Calculated properties

1. Gd<sub>3</sub>Ni (space group Pnma): r2SCAN magnetization M 5.92 μB/atom
2. Cu<sub>3</sub>SbSe<sub>4</sub> (space group P-43m): HSE06 calculated bandgap 0.00 eV; vs experimental value: Cu3SbSe4 (stannite type, I-42m): band gap 0.3 eV (298 K)
3. Ba<sub>5</sub>Ru<sub>2</sub>O<sub>9</sub>Br<sub>2</sub> (space group P6<sub>3</sub>/mmc): r2SCAN shear modulus G 23.3 GPa, elastic modulus 60.8 GPa, Poisson's ratio 0.30, density 5.19 g cm⁻³, bulk modulus (K) 50.9 GPa, universal elastic anisotropy (A<sub>U</sub>) 1.1
4. CaPdO3 (space group Pnma): r2SCAN average volume of calcium atoms by Bader partitioning 10.9 Å3, average volume of palladium atoms by Bader partitioning 11.0 Å3, average volume of oxygen atoms by Bader partitioning 11.8 Å3
5. LaRhGa<sub>2</sub>Si (space group Imm2): r2SCAN CIE L* 78, redness (a*) -3, b* coordinate in CIELAB colour space 2, chroma (C*<sub>ab</sub>) 3
6. LiTlO (space group Pmmn): r2SCAN+rVV10 average net Bader charge per Li atom 0.88 e, average net Bader charge per Tl atom 0.54 e, average net Bader charge per O atom -1.42 e
7. SrSc2O4 (space group Pnma): r2SCAN elastic tensor component C<sub>11</sub> 253 GPa, elastic tensor component C<sub>12</sub> 75.3 GPa, elastic tensor component C<sub>13</sub> 99.4 GPa, elastic tensor component C<sub>22</sub> 327 GPa, elastic tensor component C<sub>23</sub> 100 GPa, elastic tensor component C<sub>33</sub> 275 GPa
8. SrPdAsO<sub>6</sub> (space group P312): r2SCAN B<sub>0</sub> 113 GPa
9. Rb2Hg2TeO6 (space group C2/m): HSE06 calculated bandgap 1.94 eV
10. TaRh<sub>2</sub>Cu (space group Fm-3m): r2SCAN shear modulus G 62.9 GPa, elastic modulus 174 GPa, Poisson's ratio 0.38, density 13.2 g cm⁻³, bulk modulus (K) 248 GPa, universal elastic anisotropy (A<sub>U</sub>) 5.7
11. CaMgIn<sub>4</sub> (space group Immm): r2SCAN Drude plasma frequency 4.79 eV, root-mean-square Fermi velocity 8.16 ×10⁵ m/s, ρ<sub>0λ</sub> product 18.8 ×10⁻¹⁶ Ω m², lowest plasma frequency ω<sub>p</sub> 4.32 eV, max. plasma freq. 5.25 eV, ρλ product along the best axis 16.1 ×10⁻¹⁶ Ω m²
12. Ni<sub>2</sub>Ru<sub>2</sub>Ir<sub>5</sub> (space group P-1): r2SCAN nearest-neighbour Ir–Ir distance 2.63 Å, d<sub>NN</sub>(Ni–Ru) 2.63 Å, nearest-neighbour Ru–Ru distance 2.63 Å, d<sub>NN</sub>(Ru–Ir) 2.65 Å